Calculations on the (Nᵢ–Si_Al) defect complex in wurtzite aluminium nitride (Cs-symmetric defect, net charge 0) with RPBE at r²SCAN's lattice yield a d(N–N) at the defect of 1.481 Å and a defect bond length d_Si-N (shortest) of 1.661 Å.

Calculations on an N atom (bonded to N) of intact adsorbed N2O on hydroxylated monoclinic HfO2(001), with 7.6 bridging OH per nm² (coverage 0.95 per nm²) with r²SCAN+rVV10 yield a d(N–N) of 1.12 Å and a vertical distance above the highest heavy atom of the adsorbate-free surface of 2.6 Å.